DFT results

Calculations on rhombohedral As5 In6 P1 in #146 with DFT-PBEsol yield a computed band gap of 0.0 eV.

With DFT-HSE06, we obtain for a (11-20)-oriented surface of trigonal Ba2 Rh1 in #164 (thickness t = 4.4 Å) a computed band gap of 0.0 eV.

Calculations on InGa3Al2As6 in C2 with HISS+SOC yield a computed band gap of 1.9 eV.

With DFT-PBEsol, we obtain for the (111) surface of L12 TiIr3 in Pm-3m (11.1 Å film) a computed band gap of 0.0 eV.